| Formula | Symmetry | System | Method | Remark | Result |
|---|---|---|---|---|---|
| Zr2HfS3Se3 | R3, rhombohedral | - | PET-OMAD-S+D3(BJ) (machine-learned potential) | - | formation energy from the elements -1.51 eV/atom |
| Ga3Rh2RuSc3 | P-62m, hexagonal | neutral Ga antisite on the Rh site, 27-atom host supercell, chemical potentials taken from the elemental phases | PET-OMat-S (machine-learned potential) | - | E_f 0.53 eV |
| Al5RhRu4(101) | P4/mmm, tetragonal | 8.7 Å thick layer | HSE12s+SOC | - | density of electronic states g(E) within roughly 0.2 eV on either side of the Fermi level 0.264 states/eV per atom |
| MoV3(110) | Cmcm, orthorhombic | 9.8 Å thick layer | r²SCAN+D3(BJ)-ATM | - | workfunction 4.02 eV |
| Ir9ZrHf2 | P4/mmm, tetragonal | Na at the Hf position, site fraction 1/4 | HSE06 | - | density of electronic states g(E) within roughly 0.4 eV on either side of the Fermi level 0.613 states/eV per atom |
| LaCaSrBaTe4 | P2/m, monoclinic | - | r²SCAN+SOC | - | density of electronic states g(E) within roughly 0.4 eV on either side of the Fermi level 0.387 states/eV per atom; ΔE_mix vs. P2/m Ba2CaLaTe4 and P2/m Sr2CaLaTe4 5.734 meV/atom |
| ZrCaSiGeO7 | P1, triclinic | - | WC | - | CBM effective mass 0.59 m_e |
| IrO2 | P42/mnm | C substituting for O, 12.5% C | PBEsol | - | density of electronic states g(E) within roughly 0.4 eV on either side of the Fermi level 0.440 states/eV per atom |
| TiTaSn | - | (001) film, about 7 Å thick, with Al for the outermost Sn | optB86b-vdW | - | workfunction 4.49 eV |
| Ge3O4 | - | slab model of the (010) surface, thickness ~12 Å, Se replacing the outermost O atoms | r2SCAN | - | density of electronic states g(E) within roughly 0.2 eV on either side of the Fermi level 0.064 states/eV per atom |
| TcSrO3 | C2/m, monoclinic | - | MACE-MPA-0 (machine-learned potential) | without LO-TO splitting | highest optical phonon frequency at Γ 689 cm-1 |
| RuTiSr3O7 | I4mm, tetragonal | - | HSE06 | doubtful: the run may have ended in a false, metastable or unconverged electronic or spin state | density of electronic states g(E) within roughly 0.4 eV on either side of the Fermi level 0.084 states/eV per atom; spin polarization P close to the Fermi level -99.70 % |
| RhCoNiAl3 | P4mm | Cu substituting for Rh, 1 in 4 | PBEsol | - | lattice parameter along the a axis 2.879 Å; lattice parameter c 8.728 Å; average bond length at the dopant site (14 nearest neighbors) 2.711 Å; volumetric strain based on volume per atom -0.275 % |
| ScBN2(11-20) | P3m1, trigonal | 9.1 Å thick layer | HSE06 | - | theoretical bandgap 1.77 eV |
| PtPd5Mg2B | I4mm, tetragonal | - | LAK | doubtful: it includes the strain energy of another functional's geometry | formation energy from the elements -0.54 eV/atom |
| Sn3S4Se2 | C2/m | sheet, 1 layer | r²SCAN+D3(BJ) | - | formation energy from the elements -0.46 eV/atom |